Simulation summary

| Compound | Space group | Theory | Computed band gap [eV] | experimental value |
|---|---|---|---|---|
| trigonal CdAl2PoTe3 | P3m1 | HSE06+D3 | 0.56 | - |
| hexagonal ZnIn2Ga2O7 | P63mc | r2SCAN meta-GGA | 1.78 | ZnIn2Ga2O7 (amorphous): band gap = 3.3 eV (film, nominal composition from sputtering target) |